Calculated properties

Crystal; Space group; Functional; Remark; Energy of formation [eV/atom]
cubic ZnRu2V; Fm-3m; r2SCAN+SOC; doubtful: it includes the strain energy of another functional's geometry; -0.29
orthorhombic Rh3GeBi2; Cmc2_1; optB88-vdW; doubtful: it includes the strain energy of another functional's geometry; -0.16
rhombohedral Ni4CoFe2; R3m; PET-OMat-S (machine-learned potential); -; 0.00
HfZrAl; P63/mmc; r2SCAN meta-GGA; -; -0.35
orthorhombic CdZn4Sc6Si; Cmmm; GGA-PBEsol; -; -0.43
rhombohedral Zr2Se3; R-3; SG4; doubtful: it includes the strain energy of another functional's geometry; -1.38
Al5P2As3; Imm2; GGA-PBEsol; -; -0.49
orthorhombic SnCaSr; Pnma; PET-MAD-S 1.6 (machine-learned potential); -; -0.81
Ba8AuN2; C2/m; GGA-PBEsol; -; -0.39
monoclinic AuBa4PSeS; Pm; PET-OMAD-S (machine-learned potential); -; -1.38
monoclinic Pd2TeSe2S; P2_1; r2SCAN meta-GGA; doubtful: it includes the strain energy of another functional's geometry; -0.28
orthorhombic Zn4HgTe5; Imm2; GGA-PBEsol; -; -0.34